DFT results

RPBE gives Zn migration along a Σ3 [1-10](111) symmetric tilt boundary of bcc-Mo (remark: the same calculation in r2SCAN missed its lab check) a segregation energy from its most stable site in bulk Mo (negative if bound) of -0.45 eV.